compound & theory & remark & result \\
\hline
palladium(111)/baddeleyite-structured zirconia($\bar{1}$11) interface & r2SCAN+rVV10 with HSE06 band edges & - & electron barrier 2.11 eV \\
Ti$_2$AlC(0001) deposited on strontium titanate (100) & r2SCAN+rVV10 with HSE06 band edges & this method failed a lab check: a barrier's change between two metals on one substrate & electron barrier 0.0786 eV; hole barrier 3.26 eV \\
Fm-3m DyH2(111) on F-43m SiGe(110) & r2SCAN+rVV10 with HSE06 band edges & this method failed a lab check: a barrier's change between two metals on one substrate; 4f levels left out & electron barrier 0.919 eV; hole barrier 0.0888 eV \\
P-3m1 TiTe2(0001) on P63/mmc MoTe2(0001) & r2SCAN+rVV10 with HSE06 band edges & this method failed a lab check: a barrier's change between two metals on one substrate & electron barrier 0.806 eV; hole barrier 0.403 eV \\
Fm-3m HfC(100) on Fm-3m CaO(100) & r2SCAN+rVV10 with HSE06 band edges & this method failed a lab check: a barrier's change between two metals on one substrate & electron barrier 1.67 eV; hole barrier 3.64 eV \\
hafnium monosilicide (110) deposited on sodium chloride (100) & r2SCAN+rVV10 with HSE06 band edges & this method failed a lab check: a barrier's change between two metals on one substrate & electron barrier 2.02 eV; hole barrier 4.67 eV \\
AuSn$_4$(001) deposited on trigonal lanthanum oxide (0001) & r2SCAN+rVV10 with HSE06 band edges & this method failed a lab check: a barrier's change between two metals on one substrate & electron barrier 2.39 eV; hole barrier 2.88 eV \\
Re(0001) on SrMoO4(112) (scheelite structure) & r2SCAN+rVV10 with HSE06 band edges & - & electron barrier 1.11 eV \\
platinum manganese (101) deposited on magnesium oxide (100), lattice match 2 & r2SCAN+rVV10 with HSE06 band edges & this method failed a lab check: a barrier's change between two metals on one substrate & electron barrier 3.54 eV; hole barrier 3.15 eV \\
tantalum carbide (100) deposited on BaB$_2$Se$_6$(001) & r2SCAN+rVV10 with HSE06 band edges & this method failed a lab check: a barrier's change between two metals on one substrate & electron barrier 0.519 eV; hole barrier 2.07 eV \\
I41md NbAs(001) on Fd-3m Ge(100), fit 2 & r2SCAN+rVV10 with HSE06 band edges & this method failed a lab check: a barrier's change between two metals on one substrate & electron barrier 0.653 eV; hole barrier 0.0181 eV \\
indium(101) deposited on strontium disulfide (112) & r2SCAN+rVV10 with HSE06 band edges & this method failed a lab check: a barrier's change between two metals on one substrate & electron barrier 1.17 eV; hole barrier 1.20 eV \\
interface between Y$_3$Ge$_5$ and InAlP$_2$(001) & r2SCAN with HSE06 band edges & this method failed a lab check: a barrier's change between two contacts on one III–V crystal; this method failed a lab check: a barrier's change between two nitrides or other such compounds on Si or Ge & electron barrier 1.16 eV; hole barrier 1.07 eV \\
tantalum disilicide (10$\bar{1}$0) deposited on calcium sulfide (100), lattice match 2 & r2SCAN+rVV10 with HSE06 band edges & this method failed a lab check: a barrier's change between two metals on one substrate & electron barrier 0.979 eV; hole barrier 2.42 eV \\
tin(110) deposited on LaAsTe(001) & r2SCAN+rVV10 with HSE06 band edges & this method failed a lab check: a barrier's change between two metals on one substrate & electron barrier 0.0461 eV; hole barrier 0.409 eV \\
hexagonal lanthanum(0001) deposited on rhombohedral alumina(0001) & r2SCAN+rVV10 with HSE06 band edges & this method failed a lab check: a barrier's change between two metals on one substrate & electron barrier 3.48 eV; hole barrier 4.72 eV \\
Ni3Si on Ge(001) & r2SCAN with HSE06 band edges & - & electron barrier 0.625 eV; hole barrier 0.0277 eV \\
TbZn(110) deposited on boron phosphide (110) & r2SCAN+rVV10 with HSE06 band edges & this method failed a lab check: a barrier's change between two metals on one substrate; 4f levels left out & electron barrier 1.31 eV; hole barrier 0.637 eV \\
interface between calcium monosilicide and indium arsenide (001) & r2SCAN with HSE06 band edges & this method failed a lab check: a barrier's change between two contacts on one III–V crystal; this method failed a lab check: a barrier's change between two nitrides or other such compounds on Si or Ge & electron barrier -0.741 eV; hole barrier 0.990 eV \\
Pt$_2$Ge(10$\bar{1}$1) deposited on calcium oxide (100) & r2SCAN+rVV10 with HSE06 band edges & this method failed a lab check: a barrier's change between two metals on one substrate & electron barrier 3.11 eV; hole barrier 2.20 eV \\
indium(110) deposited on Sr$_2$ZnN$_2$(001) & r2SCAN+rVV10 with HSE06 band edges & this method failed a lab check: a barrier's change between two metals on one substrate & electron barrier 0.458 eV; hole barrier 1.16 eV \\
titanium diselenide contact to 1L tin monoxide & r2SCAN+rVV10 with HSE06 band edges & this method failed a lab check: a barrier's change between two contacts, against spectra & electron barrier 2.99 eV; hole barrier 1.00 eV \\
interface between tungsten and beryllium telluride (001) & r2SCAN with HSE06 band edges & this method failed a lab check: a barrier's change between two contacts on one III–V crystal; this method failed a lab check: a barrier's change between two nitrides or other such compounds on Si or Ge & electron barrier 2.29 eV; hole barrier 0.122 eV \\
NbRh$_3$(100) deposited on germanium(100) & r2SCAN+rVV10 with HSE06 band edges & this method failed a lab check: a barrier's change between two metals on one substrate & electron barrier 0.546 eV; hole barrier 0.125 eV \\